Simulation summary

formula & system & method & remark & result \\
\hline
bilayer of GaSe-type GaInS2 (S-In-Ga-S from the bottom) on HfSe2 sliding from AbC AbbA to AbC BccB stacking & bottom-up stacking notation, uppercase anions, strained into a commensurate 1×1 cell & r2SCAN+rVV10 & not checked against measurements; the shear stress is rough & peak interlayer shear stress (out of AbC AbbA stacking) 340 MPa \\
bilayer of PtSSe (S-Pt-Se from the bottom) on GaS sliding from AbbA BaC to AbbA CbA stacking & bottom-up stacking notation, uppercase anions, strained into a commensurate 1×1 cell & r2SCAN+rVV10 & not checked against measurements; the shear stress is rough & peak interlayer shear stress (out of AbbA CbA stacking) 425 MPa \\